With PBEsol on r²SCAN+rVV10 geometries, we obtain for Ruddlesden-Popper Sr3Ti2O7 with 2 K for Sr and 2 Ta for Ti in 2 formula units (lowest arrangement found, stress-free, space group C2, the ideal Ruddlesden-Popper cell's axes a ≤ b) (remark: not checked against measurements) a mean K Born charge Z* parallel to a of 1.11 e, a mean potassium dynamical effective charge along the b axis of 1.11 e, an average c-axis Born charge of potassium of 1.39 e, a mean Sr Born charge Z* parallel to a of 2.47 e, a mean strontium dynamical effective charge along the b axis of 2.47 e and an average c-axis Born charge of strontium of 2.64 e.